Calculated properties

According to r2SCAN, Fe₄AgAl₅ in P4/mmm, No. 123 has a 3d orbital population per Fe atom (occupied states) of 7.0, an occupied Fe 3d band center relative to the Fermi level of -2.23 eV, a 4d orbital population per Ag atom (occupied states) of 9.7, an occupied Ag 4d band center relative to the Fermi level of -6.15 eV, a 3p orbital population per Al atom (occupied states) of 2.4 and an occupied Al 3p band center relative to the Fermi level of -4.20 eV.

According to r2SCAN, Y6Mg5In in Cmmm has a 4d orbital population per Y atom (occupied states) of 2.4, an occupied Y 4d band center relative to the Fermi level of -1.16 eV, a 5s orbital population per In atom (occupied states) of 1.3, an occupied In 5s band center relative to the Fermi level of -5.67 eV, a 5p orbital population per In atom (occupied states) of 2.9 and an occupied In 5p band center relative to the Fermi level of -1.75 eV.